Simulation summary

Calculations on the reaction Mg(dmae)2* → Mg vacancy + Mg(dmae)2(g) (dmae = 2-dimethylaminoethoxide) at a top Mg atom (originally bonded to 5 F) on (110) MgF<sub>2</sub> (cell area 1.58 nm²) with rev-vdW-DF2//r2SCAN+rVV10 (remark: not checked against measurements; a state may be metastable) yield a desorption energy of the etch product of 5.49 eV.